Computed values

r²SCAN on HSE06 geometries gives a substitutional Ni dopant in diamond (C) (spin-3/2 center with charge -1 and near-Td symmetry) a combined contribution of all carbon atoms to the net spin magnetisation of 1.67 electrons and a combined contribution of all nickel atoms to the net spin magnetisation of 1.33 electrons.
r²SCAN on HSE06 geometries predicts that a complex of P replacing Si and vanadium replacing Si in 4H-SiC (4H polytype, charge state +1, S = 1/2, both on quasi-cubic Si sites, approximately C1 symmetry) has a combined contribution of all carbon atoms to the net spin magnetisation of -0.05 electrons, a combined contribution of all phosphorus atoms to the net spin magnetisation of 0.01 electrons, a combined contribution of all silicon atoms to the net spin magnetisation of 0.07 electrons and a combined contribution of all vanadium atoms to the net spin magnetisation of 0.97 electrons.
PBEsol on HSE06 geometries predicts that a complex of C replacing O and C replacing O in monoclinic ZrO2 (space group No. 14) (S = 1/2 center of charge +1 and roughly C1 symmetry, on one O site coordinated by 3 Zr at 2.09 Å on average and another by 3 Zr at 2.09 Å on average) has a combined contribution of all carbon atoms to the net spin magnetisation of 0.43 electrons, a combined contribution of all oxygen atoms to the net spin magnetisation of 0.20 electrons and a combined contribution of all zirconium atoms to the net spin magnetisation of 0.37 electrons.
PBEsol on HSE06 geometries predicts that a complex of C replacing O and C replacing O in ferroelectric orthorhombic HfO2 (S = 1/2 center of charge +1 and roughly C1 symmetry, on one O site coordinated by 4 Hf at 2.18 Å on average and another by 4 Hf at 2.18 Å on average) (remark: the electron may be partly the host's own) has a combined contribution of all carbon atoms to the net spin magnetisation of 0.50 electrons, a combined contribution of all hafnium atoms to the net spin magnetisation of 0.28 electrons and a combined contribution of all oxygen atoms to the net spin magnetisation of 0.22 electrons.